With r²SCAN+rVV10//rev-vdW-DF2, we obtain for CH2NH adsorbed on Mo(321) (remark: the same calculation in rev-vdW-DF2 missed its lab check) an adsorption energy E<sub>ads</sub> (negative = bound) of -2.97 eV and a reaction energy to form it from the gases CH<sub>4</sub>, NH<sub>3</sub> and H<sub>2</sub> of -0.28 eV. With scalar-relativistic LDA, we obtain for the isolated neutral Cs–W diatomic system (lowest electronic state found, classical scattering, repulsive part of the potential, vs. center-of-mass energy) (remark: not checked against measurements) a transport cross section at 100 eV of 5.83 Å², a transport cross section at 300 eV of 3.77 Å², a transport cross section at 1000 eV of 2.16 Å² and a transport cross section at 3000 eV of 1.22 Å². Calculations on a 5-layer stack of BN in Ab Ca Ab Ba Ac stacking (bottom-up stacking notation, uppercase anions) with DFT (LDA) (remark: not checked against measurements) yield an interlayer distance between the facing atomic planes of layers 1 and 2 from the bottom of 3.224 Å, an interlayer distance between the facing atomic planes of layers 2 and 3 from the bottom of 3.230 Å, an interlayer distance between the facing atomic planes of layers 3 and 4 from the bottom of 3.254 Å and an interlayer distance between the facing atomic planes of layers 4 and 5 from the bottom of 3.223 Å. Calculations on Mg-Sn co-doped wurtzite GaN with 8.33% Mg and 8.33% Sn on the cation sites (zero stress, one Ga<sub>40</sub>Mg<sub>4</sub>Sn<sub>4</sub>N<sub>48</sub> special quasirandom structure (SQS), single-domain) with DFT (LDA) (remark: not checked against measurements) yield a second-order elastic constant C11 of 334 GPa, a second-order elastic constant C12 of 131 GPa, a second-order elastic constant C13 of 100 GPa, a second-order elastic constant C33 of 356 GPa and a second-order elastic constant C44 of 87 GPa. Calculations on an O vacancy in amorphous In-Ga oxide (In:Ga = 3:1) (mean over sites) with DFT-r2SCAN (remark: a learned potential made the glass; probably too shallow; leaves out levels buried in the valence band, so may be too shallow; some of its traps are shallow in r2SCAN, and may ionise in a larger cell) yield a filled Kohn-Sham defect level relative to the conduction band minimum, charge 0 of -0.48 eV. With LAK on r²SCAN geometries, we obtain for gallium-doped 3C-SiC (F-43m) with [Ga_Si] = 4.5×10²⁰ cm⁻³ (0.926% of that sublattice) (periodic dopants in the neutral charge state, lattice vectors of the r2SCAN-relaxed undoped host, spin-orbit effects omitted) (remark: the same calculation in HSE06 missed its lab check) a calculated bandgap shift upon doping, measured between the host-like band edges of -0.047 eV. Calculations on an O atom (neighbours Zn at 2.03 Å (which has 4 O), In at 2.19 Å (4 O), In at 2.21 Å (5 O), In at 2.23 Å (5 O); 3.51 Å from the defect) at an O vacancy (charge +1; the missing O was bonded to 3 In; nearest metals In at 2.1 Å, In at 2.2 Å, In at 2.3 Å, Ga at 3.0 Å and Ga at 3.4 Å) in amorphous InGaZnO_x (In/Ga/Zn molar ratio 3/2/1) with LAK on r²SCAN geometries (remark: not checked against measurements; a learned potential made the glass; it may ionize in a larger cell; this form is never the stable one in HSE06) yield an isotropic ¹⁷O hyperfine constant a<sub>iso</sub> of -56.5 MHz, an oxygen-17 principal hyperfine parameter A of smallest magnitude of -49.5 MHz, a principal ¹⁷O hyperfine coupling constant of intermediate magnitude of -49.7 MHz and a ¹⁷O hyperfine coupling A<sub>zz</sub> (largest-magnitude principal value) of -70.3 MHz. With HSE06-D3(BJ)//r²SCAN+rVV10, we obtain for the reaction Al* + 3 F* + 2 NH3(g) → Al vacancy + AlF3(NH3)2(g) at a top Al atom (originally bonded to 5 F) on α-AlF<sub>3</sub>(01-12) at the pentacoordinated surface site (surface area of 1.92 nm² per cell) (remark: not checked against measurements) an overall energy of reaction per atom etched of 2.51 eV. With ωB97M-V//ωB97X-D3(BJ), we obtain for the gas-phase dissociative ionization e⁻ + TiCl2(OH)2 → TiCl(OH)2 + Cl⁺ + 2 e⁻ (remark: not checked against measurements) a thermochemical reaction threshold ΔE(0 K) of 16.85 eV. Calculations on the reaction HfCl4 → HfCl3* + Cl* at a full inhibitor layer of aniline (bound by aniline → C6H6N* + H*; 2.7 per nm²), less one molecule per cell, on pristine NiSi(010) in the Pnma setting, where b is the smallest lattice parameter (A = 1.13 nm² per cell) with rev-vdW-DF2//r²SCAN+rVV10 (remark: not checked against measurements; other bonds change too; the slab has a lower form) yield a transition-state energy relative to the separated reactants of -0.91 eV, a transition-state energy relative to the adsorbed state of 0.26 eV, a shift of the transition-state energy by the inhibitor, inhibited less uninhibited surface, each at its best site of 0.40 eV and a ΔE<sub>rxn</sub> (separated reactants → adsorbed products) of -0.90 eV. Calculations on a single Mn atom adsorbed on Al(111) with RPBE (remark: the same calculation in r2SCAN+rVV10 missed its lab check on barriers) yield an E<sub>d</sub> (hopping, easiest direction) of 0.034 eV. Calculations on the reaction HCl(g) → HCl(surface, split or whole) on initially bare Ge(100), with buckled dimers (p(2×2)), after adsorbing 4.7 HCl per nm² (1.28 nm² cell) with HSE06//r²SCAN+rVV10 (remark: r2SCAN+rVV10 missed its lab check on metals; a rebuilt layer, which a real surface needn't reach) yield an average reaction energy from zero to this coverage of -1.24 eV and an average reaction energy from 3.1 per nm² to this coverage of -0.13 eV. Calculations on a free-standing (010) film of 5 cation layers cut from antipolar orthorhombic (Pbca) HfO2 (indexed on a 10.0 × 5.2 × 5.0 Å cell, bare) with one-shot HSE06 on r²SCAN+rVV10 orbitals and geometries (remark: not checked against measurements; the k-mesh can miss a band edge) yield an IP (average of both sides) of 9.09 eV, an electron affinity averaged over both surfaces of 3.80 eV and a calculated bandgap energy (counting any surface states) of 5.29 eV. With r²SCAN+rVV10 on rescaled r²SCAN geometries, we obtain for F trapped at a vacancy of Al in OsAl (space group Pm-3m) (F next to 2 Al, one Os atom moved from its own site to a site of Al, including the vacancy's formation, F taken from F2 gas, removed Al referred to the pure element) (remark: not checked against measurements) an E<sub>sol</sub> (no ZPE) of 1.06 eV and a solution energy including r2SCAN zero-point energy of 1.06 eV. Calculations on the reaction ScCl* → Sc* + Cl* on Al/Sc-terminated Al3Sc(111) precovered with 13.8 Al per nm² (in-plane cell area 1.16 nm²) with harmonic transition-state theory on RPBE//rev-vdW-DF2 yield a log10 k<sub>f</sub>(200 °C) in s⁻¹ of -4.9, a log10 k<sub>f</sub>(300 °C) in s⁻¹ of -1.9, a log10 k<sub>f</sub>(400 °C) in s⁻¹ of 0.2 and a log₁₀(k_−1/s⁻¹), reverse step, per site with θ = 1 for each reacting adsorbate, T = 300 °C of 11.6. With rev-vdW-DF2//r²SCAN+rVV10, we obtain for the reaction Mg* + SiF4(g) → [1 Si in Mg's place, with 2 F adsorbed]* + MgF2(g) at a top Mg atom (originally bonded to 5 O) on adsorbate-free MgO(100) (surface area of 1.41 nm² per cell) (remark: not checked against measurements) a ΔE<sub>conv</sub> of 2.17 eV. Calculations on the unimolecular decomposition of CrOF<sub>3</sub>(g) to CrF<sub>3</sub>(g) and O(g) with r²SCAN-D4//ωB97X-D3(BJ) (remark: not checked against measurements) yield a bond dissociation energy at 0 K of 4.64 eV. With r²SCAN-D4//ωB97X-D3(BJ), we obtain for the dissociative attachment of a free electron to PFCl<sub>2</sub> (gas phase, products PFCl⁻ and Cl) (remark: not checked against measurements) a thermochemical reaction threshold ΔE(0 K) of 2.43 eV. With r²SCAN+rVV10, we obtain for a coherent epitaxial Os film on Pd(111) (2 atomic layers thick) (remark: the program warned about an electronic state; the slab's magnetism may be an artefact) a workfunction of 5.32 eV, a shortest bond from the contact layer to a substrate Pd atom of 2.71 Å, a Bader charge per atom in the first layer of 0.15 e, a top-layer spin magnetic moment per atom (Hirshfeld, absolute value) of 0.01 μ_B and a top-layer d-band centroid relative to the Fermi energy of -1.90 eV. Calculations on an O atom (bonded to 2 In and 1 Ga; 3.42 Å from the defect) at an O vacancy (charge 0; the missing O was bonded to 1 In and 2 Ga; nearest metals Ga at 1.7 Å, In at 1.9 Å, Ga at 2.4 Å, In at 3.3 Å and Ga at 3.4 Å) in amorphous InGaZnO<sub>4</sub> cooled from the melt at 3 K/ps with LAK on r²SCAN geometries (remark: such values missed their lab check; a learned potential made the glass) yield a ¹⁷O quadrupole coupling C_Q (eQV_zz/h) of 4.25 MHz. With rev-vdW-DF2, we obtain for MoOBr<sub>2</sub>_ads → MoOBr_ads + Br_ads on silicon-terminated Mo<sub>3</sub>Si(110) (remark: this method puts whole depositions too far uphill) a Δ<sub>r</sub>E for separately adsorbed species of 0.13 eV. Calculations on orthorhombic antipolar HfO<sub>2</sub> (space group No. 61, Pbca) containing scandium on 6.25% and tantalum on 6.25% of its cation sites (relaxed lattice parameters and positions (zero stress), one Hf<sub>28</sub>Sc<sub>2</sub>Ta<sub>2</sub>O<sub>64</sub> SQS, no configurational averaging) with DFT-PBEsol (remark: not checked against measurements) yield an energy difference from the polar Pca2_1 phase, E − E(Pca2_1) of -15.2 meV per formula unit. Calculations on atomically smooth, adsorbate-free Hf-terminated Hf<sub>2</sub>Si(110) with the CuAl<sub>2</sub> structure ((Si) subsurface layer 0.87 Å below the top layer as cut, p(1×1) cell) with PBEsol + Boltzmann transport (remark: the same calculation in r2SCAN missed its lab check on pure metals) yield a diffuse scattering fraction 1 - p (0 for specular scattering) of 0.270, an excess resistivity × film thickness per surface, thick-film limit, mean over current directions of 8.47 μΩ cm nm, a (ρ − ρ<sub>bulk</sub>)·d per surface of a thick film, current parallel to [001] of 4.89 μΩ cm nm, a (ρ − ρ<sub>bulk</sub>)·d per surface of a thick film, current parallel to [1-10] of 12.06 μΩ cm nm, a non-specularity 1 − p of electron scattering, unrelaxed geometry (0 if specular) of 0.243 and a surface-scattering contribution to the resistivity–thickness product per surface, thick-film limit, for fully diffuse scattering (p = 0) of 31.39 μΩ cm nm. Calculations on B3-type AlN with cation-site occupancies of 12.5% Ca and 12.5% Ge (relaxed lattice parameters and positions (zero stress), one Al<sub>36</sub>Ca<sub>6</sub>Ge<sub>6</sub>N<sub>48</sub> SQS, no configurational averaging) with DFT-PBEsol (remark: not checked against measurements) yield an energy relative to the wurtzite phase of 29.1 meV per formula unit. Calculations on the reaction Si-C + NH3 → Si-NH2 + H-C of one molecule with one Si-C bond in hydrogenated amorphous silicon carbonitride (a-SiCN:H, 21 at.% H, Si<sub>46</sub>N<sub>32</sub>C<sub>26</sub>H<sub>28</sub> cell) (at one 1.96 Å Si–C bond selected for a low transition-state energy, attacked Si coordinated by 1 H and 3 C, leaving C by 4 Si at 87°, 99° and 117° to that bond) with PBE0-D3(BJ) on r²SCAN+rVV10 geometries (remark: the glass is a bond-switching model; this glass's gap and easiest reactions may be those of defects; the highest of 2 saddles) yield a calculated zone-center band gap of the transition-state supercell of 4.04 eV. With PBEsol ΔSCF on r²SCAN+rVV10 geometries, we obtain for a Xe atom (bonded to Ru of the surface) of reacted XeF2 (split into Xe (on Ru) and 2 × F (on Ru)) on clean Ru(0001) surface (adsorbate coverage of 0.99 per nm²) (remark: not checked against measurements; other products may be lower) a ΔE<sub>B</sub>(Xe 3d5/2) relative to Xe bound to 2 F in XeF<sub>2</sub>(g), with the adsorbate-free work function φ added to the Fermi-referenced E<sub>B</sub> of -4.32 eV. Calculations on the aqueous cleavage of the Si-N bond of Si(NH2)2F-NHSiH3 (a cluster model of silicon nitride) by acid hydrolysis with H3O⁺ (2 further explicit waters, etchant at 1 mol/L, associative path) with ωB97M-V/SMD//B3LYP-D4 (remark: this method missed its lab check) yield a G<sub>rel</sub> of the 3rd intermediate (adduct, T = 25 °C, zero at isolated reactants) of -61.5 kJ/mol, a ΔG(TS4) vs. separated reactants (2 H transfers, 25 °C) of -36.1 kJ/mol, a free energy of the adduct INT4 relative to the isolated reactants at 25 °C of -107.1 kJ/mol, a Gibbs free energy of the fifth transition state (Si–N bond cleavage) relative to the separated reactants at 25 °C of -89.9 kJ/mol and a ΔG of the product complex vs. separated reactants (25 °C) of -117.5 kJ/mol. With LAK on r²SCAN geometries, we obtain for a Ga atom (bonded to 4 O; 3.17 Å from the defect) at an O vacancy (charge +2; the missing O was bonded to 1 In and 2 Zn; nearest metals In at 2.3 Å, Zn at 2.6 Å, Zn at 2.9 Å, Zn at 2.9 Å and Zn at 3.1 Å) in amorphous InGaZnO_x (In/Ga/Zn molar ratio 1/3/6) (remark: such values missed their lab check; a learned potential made the glass) a ⁷¹Ga quadrupole coupling constant (C_Q) of -15.1 MHz. With binary-encounter-Bethe (BEB) theory on Hartree-Fock orbitals with an ωB97M-V threshold, we obtain for gaseous SiH3(NHMe) (name: (methylamino)silane) (remark: not checked against measurements) a 70 eV total electron ionisation (EI) cross-section of 9.40 Å², a 100 eV total electron ionisation (EI) cross-section of 9.04 Å², a 200 eV total electron ionisation (EI) cross-section of 7.03 Å², a 500 eV total electron ionisation (EI) cross-section of 4.05 Å² and a 1000 eV total electron ionisation (EI) cross-section of 2.44 Å². Calculations on non-defect Si-O bond near the interface of a-SiO<sub>2</sub> covered by a-La<sub>2</sub>O<sub>3</sub> (2.7 Å into the amorphous SiO2 from interface 1, total charge 0, reaction: Si-O + a free H atom → Si• + H-O) with RPBE + transition-state theory with a kT/h prefactor (remark: one path at one site in one model; an end point may not be fully relaxed; may include a change elsewhere in the stack; more than one step, with one saddle converged; no saddle lies above both ends; not checked against measurements) yield a decadic logarithm of the ZPVE-corrected rate constant of the reverse reaction in s⁻¹ at 125 °C of 8.2 and a decadic logarithm of the ZPVE-corrected rate constant of the reverse reaction in s⁻¹ at 400 °C of 10.4. With RPBE ΔSCF on r²SCAN+rVV10 geometries, we obtain for a surface Ru atom (bonded to H, 6 Al and 4 Ru, and to Ge of the adsorbate; 0.1 Å above the adsorbate-free surface's top heavy atom; one of 2 alike) beside reacted GeH4 (split into GeH2 (on Ru) and 2 × H (on Ru)) on bare RuAl (110) substrate (adsorbate coverage of 1.00 per nm²) (remark: its lab check passed, but had no case like this; other products may be lower) a Ru 3d5/2 BE shift from the substrate signal of 0.21 eV. With PBEsol on r²SCAN geometries, we obtain for Ti substituted at the Ta position in non-crystalline Ta<sub>4</sub>N (averaged over sites) (remark: not checked against measurements; a learned potential made the glass; sites were chosen for an easy hop of the host's atom) a vacancy binding energy, E<sub>b</sub>, with a neighbouring Ta vacancy (positive if attractive) of -0.08 eV.